formula; space group; system; functional; remark; result; expt.
MgZr3N; Pmmm; -; MACE-MPA-0 (machine-learned potential); without LO-TO splitting; maximum zone-center phonon frequency (no LO-TO splitting) 456 1/cm; -
V2In3; C2/m; -; HSE12; -; lowest zone-center optical phonon frequency (negative if imaginary) 70.46 1/cm; -
LaPdTe; P-6m2; -; PBEsol; without LO-TO splitting; maximum zone-center phonon frequency (no LO-TO splitting) 194 1/cm; -
SrCaHf2O6; Imm2; -; HSE06; doubtful: two programs disagree under PBEsol; lowest zone-center optical phonon frequency (negative if imaginary) 43.09 1/cm; -
SrAlGa4; P6/mmm; on the lattice of SrMgGa4; AM05; -; calculated bandgap energy 0.00 eV; -
BaBi2O4; C2/m; at 6 GPa; MACE-MPA-0+D3(BJ) (machine-learned potential); -; cell volume per atom 17.1 Å³/atom; -
Pd2CuIn; P4/mmm; -; HSE06; without LO-TO splitting; maximum zone-center phonon frequency (no LO-TO splitting) 199 1/cm; -
YZrCu2Sn2; P-6m2; -; HSE06; -; compression modulus 93 GPa; -
HfRuIrAl; F-43m; -; PBEsol; -; lowest zone-center optical phonon frequency (negative if imaginary) 173.5 1/cm; -
TiNb2Mo3; Cmmm; -; HSE06; -; E_f -0.06 eV atom⁻¹; -
CuAgHgSnS4; I-4; +0.75% (001) biaxial strain; r2SCAN; -; lowest zone-center optical phonon frequency (negative if imaginary) 32.59 1/cm; -
ScAgCuIn; F-43m; +1% biaxial strain in the (001) plane; PET-OMat-S (machine-learned potential); -; lowest zone-center optical phonon frequency (negative if imaginary) 97.57 1/cm; -
Ti3SeS; Cmcm; in the Zr3SeS lattice; r2SCAN; without LO-TO splitting; maximum zone-center phonon frequency (no LO-TO splitting) 381 1/cm; -
AgInTe2; I-42d; -1.6% biaxial strain in the (100) plane; HSE06; -; calculated bandgap energy 0.99 eV; unstrained AgInTe2 (I-42d): band gap = 1.0 eV
Y3SbTe2; Immm; -; LDA; -; E_f -1.43 eV atom⁻¹; -
Rb2SnCl6; P-3m1; -; r2SCAN; -; "mass density 3.168 g/cm³; mean NN distance 2.691 Å; unit-cell parameter a 7.112 Å; c-axis length 6.012 Å; ⟨d_NN⟩ (Sn site, 6-fold coordination) 2.450 Å"; -